crystal & system & functional & remark & result \\
\hline
bare anatase TiO2(101) & surface Ti atom (bonded to 5 O, and to O of the adsorbate; 0.8 Å below the adsorbate-free surface's top heavy atom; one of 2 alike) beside intact adsorbed RuO4, coverage 0.86 per nm² & PBEsol ΔSCF on r2SCAN+rVV10 geometries & its lab check passed, but had no case like this; its calibration, in a metal, may not carry over; less sure for a transition metal in a compound & binding energy E$_{b}$ of the titanium 2p3/2 level with respect to the vacuum level of the surface without adsorbates (calibrated to one measured line) 462.88 eV \\
clean C54-TiSi$_{2}$(001) slab & surface Ti atom (bonded to 8 Si, and to F of the adsorbate; 0.1 Å above the adsorbate-free surface's top heavy atom; one of 3 alike) beside reacted TaF5 (split into F4Ta (on Si and Ti) and F (on Ti)), coverage 0.64 per nm² & PBEsol ΔSCF on r2SCAN+rVV10 geometries & its lab check passed, but had no case like this; the thin slab distorts; the surface is metastable, as it has a lower form; its calibration, in a metal, may not carry over; other products may be lower & Ti 2p3/2 binding energy (referenced to the Fermi level, calibrated to one measured line) 454.12 eV \\
clean (100)-oriented TiN surface & surface Ti atom (bonded to 5 N, and to Cl of the adsorbate; 0.1 Å below the adsorbate-free surface's top heavy atom; one of 3 alike) beside the adsorbed product of the step AlCl3 → AlCl2* + Cl*, coverage 0.86 per nm² & RPBE ΔSCF on r2SCAN+rVV10 geometries & its lab check passed, but had no case like this; its calibration, in a metal, may not carry over; the product may have lower forms & Ti 2p3/2 binding energy (referenced to the Fermi level, calibrated to one measured line) 454.89 eV \\
TiN(111)/orthorhombic Hf$_{0.5}$Zr$_{0.5}$O$_{2}$/TiN(111) stack with 5.6 additional O atoms per nm² & Ti atom (bonded to 5 N at 2.04 to 2.14 Å; 2.2 Å from the defect's centre; 2.3 Å into the electrode from the electrode's outer plane that the polarization points towards) at an N vacancy (3.5 Å into the electrode from the electrode's outer plane that the polarization points towards) in a stack & PBEsol ΔSCF on r2SCAN geometries & atoms' shifts narrowly missed their lab check; one small model of the interface; the oxide has a head-to-head domain wall & Ti 2p3/2 BE (vs. E$_{F}$, calibrated to one measured line) 455.31 eV; Ti 2p XPS chemical shift from the mean line of the electrode interior in the defect-free stack -0.29 eV; initial-state contribution to the Ti 2p core-level shift relative to the mean line position inside the electrode without the defect -0.33 eV; final-state shift ΔE$_{final}$(Ti 2p) from the defect-free electrode-interior average 0.04 eV \\